First-principles data

[GGA-PBEsol] monoclinic lithium iron oxide Li2FeO3 (No. 12), +2% biaxial (001) strain at constant perpendicular cell length (remark: doubtful: the average over energy may be far from the value at the Fermi level itself, and can even change the other way): near-EF spin polarization = -99.31 %
[GGA-PBE] Sr3TiRu2O9 (Cmmm), +0.75% uniaxial strain along [100]: density of states within about 0.4 eV of the Fermi energy = 0.347 states/eV per atom, near-EF spin polarization = -21.07 %, largest on-site spin moment = 1.243 μ_B, ΔE vs. the undeformed cell = 0.470 meV per atom, σ (uniaxial, tension positive) = 1.616 GPa
[GGA-PBE] WZ GaAs: calculated min. direct gap = 0.168 eV [expt.: GaAs (zincblende, F-43m): band gap 1.42 eV (298 K)]
[GGA-PBE] AlIn2GaO6 (R3): crystallographic density Dx = 6.367 g cm⁻³, mean nearest-neighbour (NN) spacing = 1.974 Å, lattice parameter a = 5.260 Å, length of lattice vector c = 13.79 Å, average of the 6 shortest interatomic distances from the Al site = 1.965 Å
[DFT-LDA] hexagonal ordered W0.75Mo0.25S2 (No. 187): effective mass of electrons = 0.58 m₀
[GGA-PBEsol] orthorhombic hafnium titanium niobium nitride HfTi2NbN4 (No. 25): density of states within about 0.2 eV of the Fermi energy = 0.382 states/eV per atom
[PET-OMat-S (machine-learned potential)] cubic Sr-La-In compound Sr2LaIn (No. 225): formation energy from the elements = 0.0 eV per atom
[GGA-PBE] monoclinic ruthenium manganese oxide RuMn3O8 (No. 6) (remark: not the ground state; doubtful): lattice parameter a = 4.741 Å, b-axis lattice constant = 2.902 Å, length of lattice vector c = 9.343 Å, crystallographic density Dx = 5.088 g cm⁻³, mean nearest-neighbour (NN) spacing = 1.909 Å, conventional unit-cell parameter β = 90.13 deg
[SCAN] hexagonal rubidium cadmium hafnium selenide Rb2CdHfSe4 (No. 187), (0001) plane strained biaxially by +1.5%: calculated Eg = 0.0 eV
[GGA-PBE] CuPt-ordered GaP0.5As0.5: formation energy from the elements = -0.4 eV per atom
[MACE-MPA-0+D3(BJ) (machine-learned potential)] trigonal GaAlNP (No. 156): volume = 15 Å3/atom
[PBE+rVV10L] rhombohedral LiYF2I2 (No. 160): calculated Eg = 1.5 eV
[PBE+D3(BJ)] monoclinic HfPtSe2Te2 (No. 10), at 4 GPa: density of states within about 0.2 eV of the Fermi energy = 0.352 states/eV per atom
[GGA-PBEsol] B2 W0.5Mo0.5: lattice parameter a = 3.141 Å, crystallographic density Dx = 15.00 g cm⁻³, mean nearest-neighbour (NN) spacing = 2.720 Å
[r2SCAN+D4] tetragonal potassium cadmium antimonide KCdSb (No. 129): volume = 32 Å3/atom
[SevenNet-0 (machine-learned potential)] monoclinic magnesium cadmium calcium selenide Mg2CdCaSe4 (No. 8): bulk elastic modulus = 41 GPa